* polar o-ZrO$_2$ co-doped on the cation sublattice with Ge (3.12%) and Ce (3.12%), σ = 0, one Zr$_{30}$GeCeO$_{64}$ SQS supercell, coherent polarization reversal with polar/spacer layer exchange: r2SCAN (remark: the same calculation in r2SCAN+rVV10 missed its lab check; real films switch at far lower fields) E$_c$ (intrinsic, max. path slope, forward) 7.6 MV/cm, intrinsic E$_c$ from the steepest slope of the path (backward) 6.3 MV/cm
* Si3Ge (P-4m2) with Zn on 6.25% of the Ge sites (7.5×10²⁰ cm⁻³), ordered alloy, periodic array of neutral dopants, at the undoped r2SCAN lattice, no spin-orbit coupling: HSE06 on r2SCAN geometries (remark: not checked against measurements) E$_V$ − E$_F$ (undoped host with the same number of holes in jellium) 0.446 eV